DFT results

H2 adsorbed on methylated amorphous SiO2 (a model of SiOCH), with 2.8 Si-CH3 and 1.4 OH per nm², carrying the product of O-H* + CoCp2 → O-Co(C5H5)* + CpH (1.45 nm² periodic slab model) was studied in HSE06-D3(BJ)//r2SCAN+rVV10 (remark: not checked against measurements; one patch of a glass that a learned potential made; the precursor's own reaction is doubtful; the slab may have a lower form), where its molecular ΔE_ads (negative for binding) equals 0.18 eV.
Bis(cyclopentadienyl)dihydridomolybdenum adsorbed on a full inhibitor layer of butanethiol (bound by BuSH → C4H9S* + ½ H2; 6.1 per nm²), less one molecule per cell, on pristine W(110) (1.48 nm² periodic slab model) was studied in rev-vdW-DF2//r2SCAN+rVV10 (remark: not checked against measurements; the reference layer relaxed to a lower form), where its molecular ΔE_ads (negative for binding) equals -0.46 eV.
Within rev-vdW-DF2//r2SCAN+rVV10, (cyclopentadienyl)tris(dimethylamido)hafnium adsorbed on a full inhibitor layer of octylphosphonic acid (bound by OctPO3H2 → PC8H18O3* + ½ H2; 5.7 per nm²) on pristine Ru(0001) (1.57 nm² periodic slab model) (remark: not checked against measurements) is found to have a molecular ΔE_ads (negative for binding) of -0.43 eV.
Within rev-vdW-DF2//r2SCAN+rVV10, MoOCl4 adsorbed on Si(100)-(2×1):NH2,H (one pair per dimer, NH2 confined to one side of the dimer row) (1.18 nm² periodic slab model) (remark: not checked against measurements; an electron probably moves on adsorption) is found to have a molecular ΔE_ads (negative for binding) of -1.32 eV.
HfCl4 adsorbed on a full inhibitor layer of butanethiol (bound by BuSH → C4H9S* + ½ H2; 5.7 per nm²), less one molecule per cell, on bare Ir(111) (1.59 nm² cell) was studied in optB88-vdW//r2SCAN+rVV10 (remark: not checked against measurements), where its molecular ΔE_ads (negative for binding) equals -0.82 eV.
Tricarbonyl(trimethylenemethane)ruthenium adsorbed on a full inhibitor layer of aniline (bound by aniline → C6H6N* + H*; 1.7 per nm²) on bare amorphous HfO2 (1.19 nm² cell) was studied in optB88-vdW//r2SCAN+rVV10 (remark: not checked against measurements; one patch of a glass that a learned potential made), where its molecular ΔE_ads (negative for binding) equals -0.93 eV.
Within optB88-vdW//r2SCAN+rVV10, tricarbonyl(1,3-cyclohexadiene)ruthenium adsorbed on a full inhibitor layer of aniline (bound by aniline → C6H6N* + ½ H2; 5.4 per nm²) on bare Cu(111) (1.48 nm² cell) (remark: not checked against measurements) is found to have a molecular ΔE_ads (negative for binding) of -0.58 eV.
H2 adsorbed on amorphous MoO3 with 4.1 OH per nm² (a model of molybdenum's native oxide), carrying the product of MoOCl4 → MoOCl3* + Cl* (1.46 nm² cell) was studied in rev-vdW-DF2//r2SCAN+rVV10 (remark: not checked against measurements; one patch of a glass that a learned potential made; the precursor's own reaction is doubtful), where its molecular ΔE_ads (negative for binding) equals -0.03 eV.
Tricarbonyl(trimethylenemethane)ruthenium adsorbed on a full inhibitor layer of (dimethylamino)trimethylsilane (bound by SiMe3(NMe2) → SiC4H12N* + CH3*; 1.1 per nm²) on clean WC(0001) (W-terminated) (0.88 nm² periodic slab model) was studied in r2SCAN+rVV10 (remark: not checked against measurements), where its molecular ΔE_ads (negative for binding) equals -3.58 eV.
Within HSE06-D3(BJ)//r2SCAN+rVV10, B2H6 adsorbed on H-capped germanium (100)-(2×1) surface, one H on each atom of the dimers (1.28 nm² periodic slab model) (remark: not checked against measurements) is found to have a molecular ΔE_ads (negative for binding) of -0.28 eV.
Within HSE06-D3(BJ)//r2SCAN+rVV10, bis(ethylcyclopentadienyl)ruthenium adsorbed on a full inhibitor layer of (dimethylamino)trimethylsilane (bound by SiMe3(NMe2) + H* → SiC3H9* + C2H7N; 2.8 per nm²), less one molecule per cell, on ZnO(0001) (wurtzite, hydroxylated, bridging OH 5.6/nm²) (1.44 nm² periodic slab model) (remark: not checked against measurements; the polar slab has an unscreened field) is found to have a molecular ΔE_ads (negative for binding) of -1.08 eV.
Within r2SCAN+rVV10, bis(ethylcyclopentadienyl)ruthenium adsorbed on a full inhibitor layer of phenol (bound by phenol → C6H5O* + H*; 1.7 per nm²), less one molecule per cell, on a-Si3N4 slab terminated by NH2 (4.3 nm⁻²) and NH (4.3 nm⁻²) (1.16 nm² periodic slab model) (remark: not checked against measurements; one patch of a glass that a learned potential made; the slab has a lower form) is found to have a molecular ΔE_ads (negative for binding) of -1.20 eV.
Within r2SCAN+rVV10, tricarbonyl(trimethylenemethane)ruthenium adsorbed on a full inhibitor layer of butanal (bound by butanal → C4H7O* + ½ H2; 5.4 per nm²) on bare Pt(111) (1.67 nm² cell) (remark: not checked against measurements; the reference layer relaxed to a lower form) is found to have a molecular ΔE_ads (negative for binding) of -0.40 eV.
Within rev-vdW-DF2//r2SCAN+rVV10, MoO2Cl2 adsorbed on a full inhibitor layer of trimethoxy(propyl)silane (bound by Si(nPr)(OMe)3 → SiC6H15O3* + ½ H2; 1.4 per nm²), less one molecule per cell, on pristine Co(0001) (1.47 nm² periodic slab model) (remark: not checked against measurements) is found to have a molecular ΔE_ads (negative for binding) of -2.34 eV.
Tricarbonyl(trimethylenemethane)ruthenium adsorbed on a full inhibitor layer of phenylphosphonic acid (bound by PhPO3H2 → PC6H6O3* + ½ H2; 4.5 per nm²), less one molecule per cell, on clean TiN(100) surface (1.78 nm² periodic slab model) was studied in r2SCAN+rVV10 (remark: not checked against measurements), where its molecular ΔE_ads (negative for binding) equals -0.60 eV.
Tricarbonyl(trimethylenemethane)ruthenium adsorbed on a full inhibitor layer of acetylacetone (enol) (bound by Hacac + OH* → C5H7O2* + H2O; 2.5 per nm²) on disordered RuO2 layer on Ru(0001), with 3.8 OH per nm² (a model of ruthenium's native oxide) (1.57 nm² cell) was studied in optB88-vdW//r2SCAN+rVV10 (remark: not checked against measurements; its electronic state is in doubt; one patch of a glass that a learned potential made), where its molecular ΔE_ads (negative for binding) equals -1.16 eV.
H2O adsorbed on a full inhibitor layer of butylphosphonic acid (bound by BuPO3H2 → PC4H10O3* + ½ H2; 5.2 per nm²) on bare c-TaN(100) (distorted) (1.54 nm² periodic slab model) was studied in optB88-vdW//r2SCAN+rVV10 (remark: r2SCAN+rVV10 missed its lab check on layers' densities and losses; the ideal slab's distortion is peculiar to this cell; the reference surface relaxed to a lower form), where its molecular ΔE_ads (negative for binding) equals -0.14 eV.
MoCl5 adsorbed on a full inhibitor layer of octylphosphonic acid (bound by OctPO3H2 → PC8H18O3* + ½ H2; 5.9 per nm²) on pristine Mo(110) (1.54 nm² periodic slab model) was studied in r2SCAN+rVV10 (remark: not checked against measurements; the adsorbed precursor is ionized, so this holds only at about one per cell), where its molecular ΔE_ads (negative for binding) equals -1.26 eV.
H2 adsorbed on hydroxylated monoclinic ZrO2(-111), with 4.5 bridging OH per nm², carrying the product of Ru(C6H6)(chd) → Ru(C6H6)* + chd (1.33 nm² periodic slab model) was studied in optB88-vdW//r2SCAN+rVV10 (remark: not checked against measurements), where its molecular ΔE_ads (negative for binding) equals -0.17 eV.
Tetrakis(ethylmethylamido)hafnium adsorbed on 4H-SiC(0001) with each outermost Si atom capped by a single OH (1.80 nm² periodic slab model) was studied in ωB97M-V//r2SCAN+rVV10 (remark: not checked against measurements; on the hexagonally stacked one of this polytype's two terraces), where its molecular ΔE_ads (negative for binding) equals -0.91 eV.
MoCl5 adsorbed on a full inhibitor layer of bis(dimethylamino)dimethylsilane (bound by SiMe2(NMe2)2 → SiC4H12N* + C2H6N*; 1.3 per nm²) on bare C54-TiSi2(001) (1.57 nm² cell) was studied in r2SCAN+rVV10 (remark: not checked against measurements; includes a rearrangement of the surface; the inhibitors move aside, over an unknown barrier; the slab has a lower form), where its molecular ΔE_ads (negative for binding) equals -5.96 eV.
(cyclopentadienyl)indium adsorbed on a full inhibitor layer of (dimethylamino)trimethylsilane (bound by SiMe3(NMe2) + H* → SiC3H9* + C2H7N; 2.7 per nm²) on amorphous Al2O3 with 7.2 OH/nm² (1.11 nm² periodic slab model) was studied in optB88-vdW//r2SCAN+rVV10 (remark: not checked against measurements; one patch of a glass that a learned potential made; the slab has a lower form), where its molecular ΔE_ads (negative for binding) equals -0.73 eV.
H2 adsorbed on amorphous Ta2O5 with 4.7 OH per nm², carrying the product of O-H* + Mo(NMe2)4 → O-Mo(NMe2)3* + HNMe2 (with further changes of bonds) (1.27 nm² periodic slab model) was studied in ωB97M-V//r2SCAN+rVV10 (remark: not checked against measurements; one patch of a glass that a learned potential made; the precursor's own reaction is doubtful; the slab has a lower form), where its molecular ΔE_ads (negative for binding) equals -0.16 eV.